PBEsol gives Ce substituting for La in LaNiO2 in P4/mmm (1 in 8) a density of electronic states g(E) within roughly 0.4 eV on either side of the Fermi level of 0.510 states/eV per atom, a spin polarisation of the electronic states near the Fermi level of 22.49 % and a largest local spin magnetic moment μ_spin of 0.472 μB.
rev-vdW-DF2 gives In substituting for Zn in PdCuZnAl in P4mm (1 in 8) a density of electronic states g(E) within roughly 0.4 eV on either side of the Fermi level of 0.279 states/eV per atom.
AM05 gives Ti substituting for Y in Y2Pt9Sb in P4/mmm (1 in 4) a density of electronic states g(E) within roughly 0.4 eV on either side of the Fermi level of 0.474 states/eV per atom.
rev-vdW-DF2 predicts that chlorine incorporated on the carbon sublattice in rhombohedral InNi3C in R-3m (sublattice concentration 1/7) has a density of electronic states g(E) within roughly 0.4 eV on either side of the Fermi level of 0.461 states/eV per atom.
PBEsol predicts that tetragonal Al2CuPt2Ru3 in P4/mmm has a density of electronic states g(E) within roughly 0.4 eV on either side of the Fermi level of 0.878 states/eV per atom.
optB88-vdW predicts that a neutral Ca vacancy in Ba5Ca in Amm2 (36-atom cell) has a density of electronic states g(E) within roughly 0.4 eV on either side of the Fermi level of 1.574 states/eV per atom.
HSE06 gives aluminum incorporated on the nickel sublattice in rhombohedral In2Ni3Se2 in R-3m (sublattice concentration 1/12) a density of electronic states g(E) within roughly 0.4 eV on either side of the Fermi level of 0.266 states/eV per atom.
vdW-DF-cx gives a neutral Si vacancy in OsSi in Pm-3m (32-atom cell) a density of electronic states g(E) within roughly 0.4 eV on either side of the Fermi level of 0.365 states/eV per atom.
LDA+U gives a neutral interstitial oxygen atom in tetragonal CuHf4Si in P4/mcc (24 atoms per supercell) a density of electronic states g(E) within roughly 0.4 eV on either side of the Fermi level of 0.860 states/eV per atom.
GAM predicts that Pd substituting for Cu (next to 5 In and 9 Ni) in Ni5Cu3In4 in P3m1 (1 in 9) has a density of electronic states g(E) within roughly 0.4 eV on either side of the Fermi level of 0.575 states/eV per atom.
r2SCAN predicts that a neutral palladium-on-zirconium antisite in tetragonal Pd2Zr in I4/mmm (27 atoms per supercell) has a density of electronic states g(E) within roughly 0.4 eV on either side of the Fermi level of 0.495 states/eV per atom.
r2SCAN gives a neutral silicon self-interstitial in orthorhombic LaSrSi3 in Cmcm (30 atoms per supercell) a density of electronic states g(E) within roughly 0.4 eV on either side of the Fermi level of 0.479 states/eV per atom.